formula & system & functional & remark & isotropic ¹⁴N hyperfine coupling a [MHz] & axial ¹⁴N hyperfine coupling b (A∥ = a + 2b) [MHz] & quadrupole coupling eQVzz/h of ¹⁴N [MHz] & net spin on the atom (in its Voronoi cell) [electrons] \\
\hline
β-Si$_{3}$N$_{4}$ & complex formed by a C atom occupying a Si lattice site and an O interstitial, charge -1, spin 1/2, about C1 symmetry, nucleus: N with 3 Si at 1.72 to 1.76 Å, 2.92 Å from the atom with the most spin & PBEsol on HSE06 geometries & this charge is never the stable one & 1.77 & 3.38 & -1.62 & 0.062 \\